DFT results

PET-OMAD-S (machine-learned potential) predicts that InGa$_4$N$_3$As$_2$ in R3m, No. 160 has a bulk modulus of 101 GPa.
r2SCAN meta-GGA gives Pt$_3$Si in Pm-3m, No. 221 a volume of 14.6 Å³ per atom.